{"formula": "hexagonal molybdenum phosphide", "case": "(10-10)-plane biaxial strain: +4.5%", "xc": "r²SCAN", "DOS within ~0.2 eV of E_F [states/eV per atom]": 0.400, "⟨v_F⟩ [10⁵ m/s]": 6.033, "Drude plasma energy ħω_p averaged over directions [eV]": 5.229, "direction-averaged ρλ [10⁻¹⁶ Ω m²]": 11.99, "elastic strain energy [meV/atom]": 80.38, "direction-averaged in-plane stress σ_ip (positive for tension) [GPa]": 18.69}
{"formula": "TaVN", "sg": "P3m1", "xc": "GGA-PBEsol", "DOS within ~0.2 eV of E_F [states/eV per atom]": 0.459, "⟨v_F⟩ [10⁵ m/s]": 4.759, "shear modulus (VRH average) [GPa]": 139.3, "Young's modulus E in the Hill approximation [GPa]": 355.9, "elastic constant C11 [GPa]": 487.2, "elastic constant C12 [GPa]": 125.9}
{"formula": "W2CSi", "sg": "Pmm2", "xc": "GGA-PBEsol", "DOS within ~0.2 eV of E_F [states/eV per atom]": 0.491, "⟨v_F⟩ [10⁵ m/s]": 3.415, "shear modulus (VRH average) [GPa]": 99.19, "Young's modulus E in the Hill approximation [GPa]": 264.4, "Drude plasma energy ħω_p averaged over directions [eV]": 3.850, "direction-averaged ρλ [10⁻¹⁶ Ω m²]": 13.96}
{"formula": "B11 TiAu", "xc": "r²SCAN", "DOS within ~0.2 eV of E_F [states/eV per atom]": 0.503, "⟨v_F⟩ [10⁵ m/s]": 4.443}